[PET-OMat-S (machine-learned potential)] TaNbVSi6 (P2): wavenumber of the lowest-lying optical phonon at the Brillouin zone centre (negative if imaginary) = 132.2 cm-1
[GGA-PBE] KLi2AuO2 (I4mm): average volume per atom = 15 Å³ per atom